DFT results

When PCl$_{3}$ on clean CoSi$_{2}$(111) with a Si-Co-Si trilayer termination (intact molecule, surface coverage 0.91 nm^-2) is calculated with r²SCAN+rVV10 (remark: not checked against measurements; at best metastable, as a reacted form is lower in r2SCAN+rVV10), the adsorption energy E$_{ads}$ (negative = exothermic) is -1.71 eV.
We ran RPBE-D3//r²SCAN+rVV10 on SiCl$_{4}$ on clean diamond(100) with an (2×1) reconstruction of unbuckled dimers (intact molecule, surface coverage 0.99 nm^-2) (remark: the same calculation in r2SCAN+rVV10 missed its lab check; at best metastable, as a reacted form is lower in r2SCAN+rVV10) and found that its adsorption energy E$_{ads}$ (negative = exothermic) is -0.29 eV.
When SiCl$_{4}$ on an unpassivated rutile TiO$_{2}$(110) surface (intact molecule, surface coverage 0.87 nm^-2) is calculated with r²SCAN+rVV10 (remark: not checked against measurements; depends on the slab's thickness; at best metastable, as a reacted form is lower in r2SCAN+rVV10), the adsorption energy E$_{ads}$ (negative = exothermic) is -0.73 eV.
We ran r²SCAN+rVV10//rev-vdW-DF2 on CH$_{3}$NCH$_{2}$(ads) on CoSi(100) with Co/Si termination (remark: the same calculation in rev-vdW-DF2 missed its lab check; the slab's lower magnetic state isn't used) and found that its E$_{ads}$ (negative if bound) is -2.12 eV and its ΔE$_{f}$ (vs. CH$_{4}$(g), NH$_{3}$(g), H$_{2}$(g)) is 1.37 eV.
When Zr(NEtMe)4 adsorbed on fluorinated wurtzite ZnO(10-10), with 11.9 F per nm² (intact molecule, surface coverage 0.50 nm^-2) is calculated with HSE06-D3//r²SCAN+rVV10 (remark: not checked against measurements; the surface is metastable, as it has a lower form; a bond of the surface opens), the adsorption energy E$_{ads}$ (negative = exothermic) is -2.78 eV.
We ran r²SCAN+rVV10 on AlMe3 adsorbed on AlN(10-10), with one NH2 on each top Al and one H on each top N (coverage 1.08 per nm², intact) (remark: not checked against measurements; counts from the monomer, though the vapour can be largely dimers) and found that its adsorption energy E$_{ads}$ (negative = exothermic) is -1.46 eV.
We ran r²SCAN+rVV10 on Fe(CO)5 adsorbed on hydroxylated α-Al2O3(0001), with 15.3 bridging OH per nm² (coverage 0.73 per nm², intact) (remark: not checked against measurements) and found that its adsorption energy E$_{ads}$ (negative = exothermic) is -0.62 eV.
We ran RPA@PBEsol//r²SCAN+rVV10 on adsorbed TiCl$_{4}$ on clean MgO(100) (intact molecule, surface coverage 0.71 nm^-2) (remark: not checked against measurements; a bond of the surface opens) and found that its adsorption energy E$_{ads}$ (negative = exothermic) is -1.95 eV.
When Hdmap adsorbed on Ni/Si-terminated NiSi(010) (axes b < a < c) (Hdmap: 1-dimethylamino-2-propanol) is calculated with optB88-vdW//rev-vdW-DF2 (remark: the same calculation in rev-vdW-DF2 missed its lab check), the E$_{ads}$ (negative if bound) is -1.41 eV and the E$_{form}$ using CH$_{4}$, H$_{2}$O, NH$_{3}$ and H$_{2}$ gases as references is 3.07 eV.
When HCl adsorbed on amorphous Si3N4 with 4.3 F and 4.3 NH per nm² (coverage 0.86 per nm², intact) is calculated with HSE06-D3//r²SCAN+rVV10 (remark: not checked against measurements; one small patch, and a learned potential made the glass; the surface is metastable, as it has a lower form), the adsorption energy E$_{ads}$ (negative = exothermic) is -0.50 eV.
We ran RPBE-D3//r²SCAN+rVV10 on O3 adsorbed on a free monolayer of WS2 (coverage 0.72 per nm², intact) (remark: not checked against measurements) and found that its adsorption energy E$_{ads}$ (negative = exothermic) is -0.21 eV.
When tricarbonyl(2,3-dimethylbutadiene)ruthenium adsorbed on 4H-SiC(0001), with one OH on each top Si atom (intact molecule, surface coverage 1.02 nm^-2) is calculated with rev-vdW-DF2//r²SCAN+rVV10 (remark: not checked against measurements; an idealized termination), the adsorption energy E$_{ads}$ (negative = exothermic) is -0.51 eV.